Calculated properties

With LAK on r2SCAN geometries, we obtain for an In atom (neighbours O at 2.07, 2.08, 2.10, 2.13 and 2.23 Å; nearest metal Zn at 3.05 Å; 2.74 Å from the defect) at interstitial H (charge +1; as a hydroxyl; nearest metals In at 2.6 Å, Ga at 2.7 Å, In at 2.7 Å, In at 2.9 Å and In at 3.0 Å) in amorphous In-Ga-Zn oxide (In:Ga:Zn = 3:1:1) (remark: such values missed their lab check, which had only other elements; a learned potential made the glass) a quadrupole coupling C_Q of ¹¹⁵In of -228 MHz and a field-gradient asymmetry η of 0.65.
With PBEsol ΔSCF on r2SCAN geometries, we obtain for a Hf atom (bonded to 4 O at 1.98 to 2.47 Å, 1 Al at 2.97 Å and 1 Ti at 3.19 Å; 3.4 Å from the defect's centre; 2.6 Å into the monoclinic HfO2(001) from the electrode's outer plane) at F on O's site (2.7 Å into the monoclinic HfO2(001) from the electrode's outer plane) in a stack of metal-insulator-metal stack (monoclinic HfO$_{2}$(001), Ti$_{3}$AlC(001) electrodes) (remark: atoms' shifts narrowly missed their lab check; one small model of the interface; atoms move off their sites; the stack's own moments are left out; without the defect, a final state screened by an electron from the metal, up to 1 eV under the poorly screened one; a final state screened by an electron from the metal, up to 1 eV under the poorly screened one; the frozen core made Hf's shifts 21% too large in test molecules) a core-level Hf 4f binding-energy shift (relative to the same atom without the defect) of -0.29 eV, an initial-state part of the Hf 4f shift (relative to the same atom without the defect) of -0.22 eV and a final-state (screening) part of the Hf 4f shift (relative to the same atom without the defect) of -0.07 eV.
With r2SCAN ΔSCF on HSE06 geometries, we obtain for an O atom (bonded to 1 In at 2.07 Å, 1 Hf at 2.07 Å and 2 Zn at 2.18 to 2.25 Å; bonded to the added Hf; 2.5 Å into the amorphous InGaZnO4 from the interface) at Hf on Ga's site with added H (charge +2; 2.3 Å into the amorphous InGaZnO4 from the interface) in a stack of a-HfO$_{2}$ on a-InGaZnO$_{4}$ (remark: atoms' shifts narrowly missed their lab check; one small model of the interface; includes a wider rearrangement of the stack) a core-level O 1s binding-energy shift (relative to the mean line inside the amorphous InGaZnO4 without the defect) of 0.08 eV.
With B3LYP-D4/C-PCM, we obtain for the second intermediate in the aqueous cleavage of the Si-N bond of Si(OSiH3)(NH2)2-NHSiH3 (a cluster model of silicon oxynitride) by F⁻ with NH4⁺ (3 further explicit waters, etchant at 1 mol/L, its parts already together, associative path; at this point: adduct) a Si-N distance (bond to the leaving group) of 2.026 Å, a Si-F distance (new bond) of 1.716 Å and an angle between the new bond and the bond to the leaving group of 178 degrees.
With PBEsol ΔSCF on r2SCAN+rVV10 geometries, we obtain for a Cl atom (bonded to 3 Rh of the surface) of the adsorbed product of the step MoOCl4 → MoOCl3* + Cl* on bare Rh(111) (coverage 1.01 per nm²) (remark: not checked against measurements; the product may have lower forms) a core-level Cl 2p3/2 binding-energy shift (relative to Cl bonded to Mo in gaseous MoOCl4, after adding the adsorbate-free surface's work function) of -1.88 eV.
With ωB97M-V/SMD//B3LYP-D4, we obtain for neutral aqueous hydrolysis of VO(OH)$_{2}$–OVO(OH)$_{2}$ (a cluster mimicking V$_{2}$O$_{5}$) at the V–O bond (pure-water hydrolysis, 3 explicit water molecules added) (remark: this method missed its lab check; the change with temperature is unreliable; the metal has fewer neighbors than in many solids, so may react far more easily than its film; the metal may hold too few waters; ωB97M-V's barriers on metals are below measured ones; forms with a further bridge, which can be much lower, were left out) a Gibbs energy barrier at 80 °C (largest rise from the reactants or any minimum reached first) of 55.9 kJ/mol, a log10 of the Eyring rate per bond in s⁻¹ (80 °C, in pure water) of 4.6, a Gibbs energy barrier at 160 °C (largest rise from the reactants or any minimum reached first) of 71.9 kJ/mol and a log10 of the Eyring rate per bond in s⁻¹ (160 °C, in pure water) of 4.3.
With HSE06 hybrid DFT, we obtain for Cd on B's site in cubic BAs in F-43m (remark: a charge may not be stable; not checked against measurements) a highest stable charge of 1 e.
With RPBE, we obtain for Pd at the fcc Ir Σ5 (310)[001] symmetric tilt GB (one solute per 0.94 nm² of boundary area) (remark: only its sign in r2SCAN was checked against measurements) a Rice-Wang change in the work of separation per solute atom (negative if embrittling) (solute at its most stable site on either fracture surface) of -0.69 eV.